Calculated properties

Within LAK on r2SCAN geometries, an O atom (bonded to 2 Ga and 1 Zn; 3.33 Å from the defect) at an O vacancy holding one H (charge -1; as H on metal; the missing O was bonded to 1 Ga and 3 Zn; nearest metals Zn at 2.0 Å, Ga at 2.2 Å, Zn at 2.5 Å, Zn at 2.5 Å and Zn at 2.7 Å) in a-InGaZnO₄ at a low density of 5.53 g/cm³ (remark: such values missed their lab check; a learned potential made the glass; it may ionize in a larger cell; metals trap two of the electrons, and in HSE06 such forms are almost never as stable as charge +1) is found to have a ¹⁷O C_Q of 5.17 MHz.